Calculated properties

Within HSE, H interstitial near the amorphous Al2O3/amorphous InGa3Zn2O8 interface (3.0 Å from interface 2 in a-InGa3Zn2O8, bonded to 1 O for q = +1 and to 1 Ga + 1 In for q = -1, EF at the VBM of a-InGa3Zn2O8, relative to H2 molecules) (remark: one site in one model; its depth differs with its charge; not checked against measurements) is found to have a formation energy (charge +1) of -3.19 eV.

Within RPBE//rev-vdW-DF2, Ir(CH2CHCH2)(CH2CHCH)/Ir(211) (remark: the same calculation in rev-vdW-DF2 missed its lab check) is found to have a formation energy (against Ir(s), CH4(g) and H2(g)) of 5.64 eV.